Simulation summary

- polar orthorhombic hafnium(IV) oxide (Pca2₁), F_O-Mg_Hf associate, in its lowest form at each charge: DD-r²SCAN (remark: not checked against measurements) minimum principal component of the elastic dipole tensor, charge state -1, Fermi level at the valence band maximum (positive for expansion) -1.6 eV, second-largest principal value of the elastic dipole tensor P_ij at q = -1 with the Fermi level at the valence band edge (positive sign for expansion) 1.4 eV, highest principal component of the elastic dipole tensor, P_max (charge state -1, Fermi level at the valence band maximum, positive for expansion of the host) 3.5 eV
- 4H-carborundum, B_C-Sc_Si associate, in its lowest form at each charge: r2SCAN meta-GGA (remark: not checked against measurements) minimum principal component of the elastic dipole tensor, charge state -1, Fermi level at the valence band maximum (positive for expansion) 13.6 eV, second-largest principal value of the elastic dipole tensor P_ij at q = -1 with the Fermi level at the valence band edge (positive sign for expansion) 21.4 eV, highest principal component of the elastic dipole tensor, P_max (charge state -1, Fermi level at the valence band maximum, positive for expansion of the host) 22.4 eV
- alpha-aluminum(III) oxide, C_O-La_Al associate, in its lowest form at each charge: DD-r²SCAN (remark: not checked against measurements) lowest eigenvalue of the elastic dipole tensor in charge state 0 (positive for lattice expansion) 30.7 eV, median of the three elastic dipole tensor eigenvalues for the defect with charge 0 (positive when the crystal tends to expand) 34.0 eV, maximum eigenvalue of the elastic dipole tensor P_ij for q = 0 (positive = expansive) 50.5 eV
- cubic Sc2O3 (Ia-3), interstitial Be, in the lowest form on its migration path: r2SCAN meta-GGA (remark: not checked against measurements) minimum principal component of the elastic dipole tensor, charge state +2, Fermi level at the valence band maximum (positive for expansion) 7.9 eV, second-largest principal value of the elastic dipole tensor P_ij at q = +2 with the Fermi level at the valence band edge (positive sign for expansion) 8.6 eV, highest principal component of the elastic dipole tensor, P_max (charge state +2, Fermi level at the valence band maximum, positive for expansion of the host) 12.1 eV
- beta-trisilicon tetranitride (P6₃/m), C_N-C_N associate, in its lowest form at each charge: r2SCAN meta-GGA (remark: the pair may not be bound; not checked against measurements) minimum principal component of the elastic dipole tensor, charge state -2, Fermi level at the valence band maximum (positive for expansion) 1.8 eV, second-largest principal value of the elastic dipole tensor P_ij at q = -2 with the Fermi level at the valence band edge (positive sign for expansion) 17.2 eV, highest principal component of the elastic dipole tensor, P_max (charge state -2, Fermi level at the valence band maximum, positive for expansion of the host) 18.4 eV
- cubic Y2O3 (Ia-3), interstitial Fe, in the lowest form on its migration path: HSE06 hybrid DFT (remark: a rival form or path lies close; the supercell may bias an open shell's anisotropy; not checked against measurements) lowest eigenvalue of the elastic dipole tensor in charge state 0 (positive for lattice expansion) 6.5 eV, median of the three elastic dipole tensor eigenvalues for the defect with charge 0 (positive when the crystal tends to expand) 6.5 eV, maximum eigenvalue of the elastic dipole tensor P_ij for q = 0 (positive = expansive) 7.4 eV
- tetragonal germanium(IV) oxide, Si_Ge-V_O associate, in its lowest form at each charge: HSE06 hybrid DFT (remark: not checked against measurements) minimum principal component of the elastic dipole tensor, charge state +2, Fermi level at the valence band maximum (positive for expansion) -10.4 eV, second-largest principal value of the elastic dipole tensor P_ij at q = +2 with the Fermi level at the valence band edge (positive sign for expansion) -3.0 eV, highest principal component of the elastic dipole tensor, P_max (charge state +2, Fermi level at the valence band maximum, positive for expansion of the host) 10.6 eV
- α-quartz silicon(IV) oxide, N_O-Zr_Si associate, in its lowest form at each charge: r2SCAN meta-GGA (remark: the pair may not be bound; the supercell may bias an open shell's anisotropy; not checked against measurements) lowest eigenvalue of the elastic dipole tensor in charge state 0 (positive for lattice expansion) 0.1 eV, median of the three elastic dipole tensor eigenvalues for the defect with charge 0 (positive when the crystal tends to expand) 6.2 eV, maximum eigenvalue of the elastic dipole tensor P_ij for q = 0 (positive = expansive) 11.6 eV
- elemental silicon, C_Si-Coᵢ associate, in its lowest form at each charge: HSE06 hybrid DFT (remark: the pair may not be bound) minimum principal component of the elastic dipole tensor, charge state +1, Fermi level at the valence band maximum (positive for expansion) -12.2 eV, second-largest principal value of the elastic dipole tensor P_ij at q = +1 with the Fermi level at the valence band edge (positive sign for expansion) -12.0 eV, highest principal component of the elastic dipole tensor, P_max (charge state +1, Fermi level at the valence band maximum, positive for expansion of the host) -11.4 eV
- aluminium nitride, C_N-S_N associate, in its lowest form at each charge: HSE06 hybrid DFT (remark: not checked against measurements) lowest eigenvalue of the elastic dipole tensor in charge state 0 (positive for lattice expansion) 19.0 eV, median of the three elastic dipole tensor eigenvalues for the defect with charge 0 (positive when the crystal tends to expand) 22.3 eV, maximum eigenvalue of the elastic dipole tensor P_ij for q = 0 (positive = expansive) 22.3 eV
- CuAu-I ordered In₀.₅Ga₀.₅As, Caᵢ center, an ordered alloy, in the lowest form on its migration path: r2SCAN meta-GGA (remark: a rival form or path lies close; not checked against measurements) minimum principal component of the elastic dipole tensor, charge state +2, Fermi level at the valence band maximum (positive for expansion) 7.4 eV, second-largest principal value of the elastic dipole tensor P_ij at q = +2 with the Fermi level at the valence band edge (positive sign for expansion) 11.9 eV, highest principal component of the elastic dipole tensor, P_max (charge state +2, Fermi level at the valence band maximum, positive for expansion of the host) 13.7 eV
- wurtzite BeO (P63mc), interstitial Ca, in the lowest form on its migration path: HSE06 hybrid DFT (remark: depends on the cell's size; not checked against measurements) minimum principal component of the elastic dipole tensor, charge state +2, Fermi level at the valence band maximum (positive for expansion) 28.3 eV, second-largest principal value of the elastic dipole tensor P_ij at q = +2 with the Fermi level at the valence band edge (positive sign for expansion) 30.2 eV, highest principal component of the elastic dipole tensor, P_max (charge state +2, Fermi level at the valence band maximum, positive for expansion of the host) 41.2 eV
- monoclinic zirconium(IV) oxide, Ge_Zr-Ti_Zr associate, in its lowest form at each charge: DD-r²SCAN (remark: the pair may not be bound; the supercell may bias an open shell's anisotropy; not checked against measurements) minimum principal component of the elastic dipole tensor, charge state -3, Fermi level at the valence band maximum (positive for expansion) 4.2 eV, second-largest principal value of the elastic dipole tensor P_ij at q = -3 with the Fermi level at the valence band edge (positive sign for expansion) 9.5 eV, highest principal component of the elastic dipole tensor, P_max (charge state -3, Fermi level at the valence band maximum, positive for expansion of the host) 22.0 eV
- zinc telluride, V_Zn-V_Zn associate, in its lowest form at each charge: HSE06 hybrid DFT (remark: the pair may not be bound; not checked against measurements) minimum principal component of the elastic dipole tensor, charge state -3, Fermi level at the valence band maximum (positive for expansion) -10.8 eV, second-largest principal value of the elastic dipole tensor P_ij at q = -3 with the Fermi level at the valence band edge (positive sign for expansion) -7.5 eV, highest principal component of the elastic dipole tensor, P_max (charge state -3, Fermi level at the valence band maximum, positive for expansion of the host) -6.6 eV
- cubic diamond (carbon), Ge_C-Cᵢ associate, in its lowest form at each charge: r2SCAN meta-GGA minimum principal component of the elastic dipole tensor, charge state -1, Fermi level at the valence band maximum (positive for expansion) 36.9 eV, second-largest principal value of the elastic dipole tensor P_ij at q = -1 with the Fermi level at the valence band edge (positive sign for expansion) 48.3 eV, highest principal component of the elastic dipole tensor, P_max (charge state -1, Fermi level at the valence band maximum, positive for expansion of the host) 97.3 eV
- zircon-type hafnium(IV) silicate, La_Hf-N_O associate, in its lowest form at each charge: DD-r²SCAN (remark: the pair may not be bound; not checked against measurements) minimum principal component of the elastic dipole tensor, charge state -2, Fermi level at the valence band maximum (positive for expansion) 32.0 eV, second-largest principal value of the elastic dipole tensor P_ij at q = -2 with the Fermi level at the valence band edge (positive sign for expansion) 32.3 eV, highest principal component of the elastic dipole tensor, P_max (charge state -2, Fermi level at the valence band maximum, positive for expansion of the host) 37.8 eV
- zinc-blende GaAs (F-43m), C on As's site next to Ga on As's site, in its lowest form at each charge: DD-r²SCAN (remark: the spin is unsure) minimum principal component of the elastic dipole tensor, charge state -1, Fermi level at the valence band maximum (positive for expansion) -15.2 eV, second-largest principal value of the elastic dipole tensor P_ij at q = -1 with the Fermi level at the valence band edge (positive sign for expansion) -7.5 eV, highest principal component of the elastic dipole tensor, P_max (charge state -1, Fermi level at the valence band maximum, positive for expansion of the host) -4.5 eV
- c-boron nitride, Be_B-Hᵢ associate, in its lowest form at each charge: HSE06 hybrid DFT (remark: the pair may not be bound; not checked against measurements) minimum principal component of the elastic dipole tensor, charge state -2, Fermi level at the valence band maximum (positive for expansion) 15.6 eV, second-largest principal value of the elastic dipole tensor P_ij at q = -2 with the Fermi level at the valence band edge (positive sign for expansion) 18.9 eV, highest principal component of the elastic dipole tensor, P_max (charge state -2, Fermi level at the valence band maximum, positive for expansion of the host) 24.7 eV
- sinoite (disilicon dinitride oxide), Sc_Si center, in its lowest form at each charge: r2SCAN meta-GGA (remark: not checked against measurements) minimum principal component of the elastic dipole tensor, charge state -1, Fermi level at the valence band maximum (positive for expansion) 7.6 eV, second-largest principal value of the elastic dipole tensor P_ij at q = -1 with the Fermi level at the valence band edge (positive sign for expansion) 14.4 eV, highest principal component of the elastic dipole tensor, P_max (charge state -1, Fermi level at the valence band maximum, positive for expansion of the host) 18.8 eV
- zinc monoxide, Li_Zn-Li_Zn associate, in its lowest form at each charge: HSE06 hybrid DFT (remark: not checked against measurements) minimum principal component of the elastic dipole tensor, charge state -1, Fermi level at the valence band maximum (positive for expansion) -3.1 eV, second-largest principal value of the elastic dipole tensor P_ij at q = -1 with the Fermi level at the valence band edge (positive sign for expansion) -2.9 eV, highest principal component of the elastic dipole tensor, P_max (charge state -1, Fermi level at the valence band maximum, positive for expansion of the host) -2.2 eV
- β-gallium sesquioxide (C2/m), Ca_Ga-Cl_O associate, in its lowest form at each charge: HSE06 hybrid DFT (remark: the supercell may bias an open shell's anisotropy; not checked against measurements) minimum principal component of the elastic dipole tensor, charge state +1, Fermi level at the valence band maximum (positive for expansion) 21.8 eV, second-largest principal value of the elastic dipole tensor P_ij at q = +1 with the Fermi level at the valence band edge (positive sign for expansion) 26.9 eV, highest principal component of the elastic dipole tensor, P_max (charge state +1, Fermi level at the valence band maximum, positive for expansion of the host) 31.9 eV
- wurtzite GaN (P63mc), Li on Ga's site next to Zn on Ga's site, in its lowest form at each charge: HSE06 hybrid DFT (remark: the pair may not be bound; not checked against measurements) minimum principal component of the elastic dipole tensor, charge state -3, Fermi level at the valence band maximum (positive for expansion) 4.2 eV, second-largest principal value of the elastic dipole tensor P_ij at q = -3 with the Fermi level at the valence band edge (positive sign for expansion) 4.4 eV, highest principal component of the elastic dipole tensor, P_max (charge state -3, Fermi level at the valence band maximum, positive for expansion of the host) 9.5 eV
- cuprite (red copper oxide), Cl_O-N_O associate, in its lowest form at each charge: HSE06 hybrid DFT (remark: the supercell may bias an open shell's anisotropy; not checked against measurements) minimum principal component of the elastic dipole tensor, charge state +1, Fermi level at the valence band maximum (positive for expansion) 9.9 eV, second-largest principal value of the elastic dipole tensor P_ij at q = +1 with the Fermi level at the valence band edge (positive sign for expansion) 10.8 eV, highest principal component of the elastic dipole tensor, P_max (charge state +1, Fermi level at the valence band maximum, positive for expansion of the host) 12.6 eV
- germanium, Bi_Ge-Hᵢ associate, in its lowest form at each charge: DD-r²SCAN lowest eigenvalue of the elastic dipole tensor in charge state 0 (positive for lattice expansion) 8.0 eV, median of the three elastic dipole tensor eigenvalues for the defect with charge 0 (positive when the crystal tends to expand) 8.0 eV, maximum eigenvalue of the elastic dipole tensor P_ij for q = 0 (positive = expansive) 11.0 eV
- zinc-blende InP (F-43m), Cd on In's site next to a vacancy of P, in its lowest form at each charge: HSE06 hybrid DFT lowest eigenvalue of the elastic dipole tensor in charge state 0 (positive for lattice expansion) -9.0 eV, median of the three elastic dipole tensor eigenvalues for the defect with charge 0 (positive when the crystal tends to expand) -2.5 eV, maximum eigenvalue of the elastic dipole tensor P_ij for q = 0 (positive = expansive) -1.4 eV
- magnesium monoxide, B_Mg-Na_Mg associate, in its lowest form at each charge: DD-r²SCAN (remark: the supercell may bias an open shell's anisotropy; not checked against measurements) minimum principal component of the elastic dipole tensor, charge state +1, Fermi level at the valence band maximum (positive for expansion) 5.4 eV, second-largest principal value of the elastic dipole tensor P_ij at q = +1 with the Fermi level at the valence band edge (positive sign for expansion) 9.6 eV, highest principal component of the elastic dipole tensor, P_max (charge state +1, Fermi level at the valence band maximum, positive for expansion of the host) 13.1 eV
- bixbyite In2O3 (Ia-3), Mg on In's site next to a vacancy of In, in its lowest form at each charge: r2SCAN meta-GGA (remark: the supercell may bias an open shell's anisotropy; not checked against measurements) minimum principal component of the elastic dipole tensor, charge state -1, Fermi level at the valence band maximum (positive for expansion) -8.8 eV, second-largest principal value of the elastic dipole tensor P_ij at q = -1 with the Fermi level at the valence band edge (positive sign for expansion) -1.0 eV, highest principal component of the elastic dipole tensor, P_max (charge state -1, Fermi level at the valence band maximum, positive for expansion of the host) 0.9 eV
- wolfram, Ni_W-V_W associate, in the lowest form on its migration path: RPBE (remark: the same calculation in PBEsol missed its lab check) minimum principal component of the elastic dipole tensor (positive = expansive) -17.1 eV, P_2, elastic dipole tensor eigenvalue with P_1 ≤ P_2 ≤ P_3 (positive for expansion) -16.8 eV, maximum eigenvalue of the elastic dipole tensor P_ij (positive = expansive) -16.8 eV
- rutile tin(IV) oxide, Zr_Sn center, in its lowest form at each charge: r2SCAN meta-GGA (remark: not checked against measurements) lowest eigenvalue of the elastic dipole tensor in charge state 0 (positive for lattice expansion) 2.3 eV, median of the three elastic dipole tensor eigenvalues for the defect with charge 0 (positive when the crystal tends to expand) 4.1 eV, maximum eigenvalue of the elastic dipole tensor P_ij for q = 0 (positive = expansive) 4.1 eV
- gallium monophosphide, Cᵢ center, in the lowest form on its migration path: r2SCAN meta-GGA (remark: not checked against measurements) minimum principal component of the elastic dipole tensor, charge state +2, Fermi level at the valence band maximum (positive for expansion) -0.7 eV, second-largest principal value of the elastic dipole tensor P_ij at q = +2 with the Fermi level at the valence band edge (positive sign for expansion) 7.5 eV, highest principal component of the elastic dipole tensor, P_max (charge state +2, Fermi level at the valence band maximum, positive for expansion of the host) 18.4 eV